| Formula | Functional | Remark | E_sheet + E_free atom − E_sheet+atom at the most stable site [eV] | Transition-state energy relative to the isolated atom, for passage through the sheet [eV] | Energy at the global minimum site vs. adatom on the pristine sheet [eV] | Transition-state energy of through-layer migration, adatom on the pristine layer as reference [eV] |
|---|---|---|---|---|---|---|
| Zr adatom on free-standing N-doped monovacancy graphene, with the 3 atoms around the C vacancy replaced by N | HSE06+rVV10 on r2SCAN+rVV10 geometries | the same calculation in r2SCAN+rVV10 missed its lab check | 6.37 | -4.16 | -4.37 | -2.15 |